Simulation summary

Task: estimate the r²SCAN result for LiCu5Pt6O12 in P2/m, No. 10.
Answer: bulk modulus 168 GPa

Task: estimate the r²SCAN result for Co3Ni2Pt in C2.
Answer: bulk modulus 223 GPa

Q: What does r²SCAN give for CsInSe in Cmcm?
A: The bulk modulus is 22 GPa.

Task: estimate the r2SCAN+rVV10 result for ReCl3 in R-3m, No. 166.
Answer: bulk modulus 15 GPa

Task: estimate the r2SCAN+rVV10 result for Pb8Tb18I18Cl in P-3m1, No. 164.
Answer: bulk modulus 25 GPa

Q: What does r²SCAN give for BaHf4N6 in P2/m, No. 10?
A: The bulk modulus is 150 GPa.

In the lab, GaP (cubic, F-43m) shows a bulk modulus of 89 GPa.
Task: estimate the r²SCAN result for 2H-GaP.
Answer: bulk modulus 87 GPa

Q: What does r2SCAN+rVV10 give for CaY2Se4 in I-42d, No. 122?
A: The bulk modulus is 64 GPa.

Task: estimate the r²SCAN result for Nd4Cu3Sb8 in P-42m, No. 111.
Answer: bulk modulus 71 GPa

Q: What does r²SCAN give for InGaW6Te6 in Pm?
A: The bulk modulus is 33 GPa.

Q: What does r²SCAN give for Cs3K9B24O40Br4 in Cm?
A: The bulk modulus is 63 GPa.

Q: What does r²SCAN give for Zr3Rh2CuSn3 in Imm2?
A: The bulk modulus is 129 GPa.

Q: What does PBEsol give for AlSF in P42/mmc?
A: The bulk modulus is 118 GPa.

Q: What does r²SCAN give for Ti4W5Re3Au3 in I4mm, No. 107?
A: The bulk modulus is 237 GPa.

Task: estimate the r²SCAN result for VCoAs in Pnma.
Answer: bulk modulus 172 GPa

Task: estimate the r²SCAN result for Ac3AsS2 in I4/mmm, No. 139.
Answer: bulk modulus 72 GPa

Q: What does r²SCAN give for LaRu2SiN in Cmcm, No. 63?
A: The bulk modulus is 188 GPa.

Q: What does r²SCAN give for Zr3AlC in Pm-3m, No. 221?
A: The bulk modulus is 142 GPa.

Task: estimate the r²SCAN result for W5Re2C7 in P-6m2, No. 187.
Answer: bulk modulus 412 GPa

Q: What does r2SCAN+rVV10 give for Sc2CI in P63/mmc, No. 194?
A: The bulk modulus is 86 GPa.

Q: What does r²SCAN give for NiV2O6 in C2/m, No. 12?
A: The bulk modulus is 39 GPa.

Task: estimate the r²SCAN result for MgInF5 in C2/c, No. 15.
Answer: bulk modulus 94 GPa

Q: What does r2SCAN+rVV10 give for BaGaC3 in P6/mmm, No. 191?
A: The bulk modulus is 103 GPa.

Task: estimate the r²SCAN result for ScWN in P4/nmm, No. 129.
Answer: bulk modulus 232 GPa